V₃Cr₃C [Fd-3m] was studied in DFT (r2SCAN), where its B0 equals 258 GPa. Within DFT (r2SCAN), Mg₆Cu₁₆Si₇ [Fm-3m] is found to have a B0 of 123 GPa.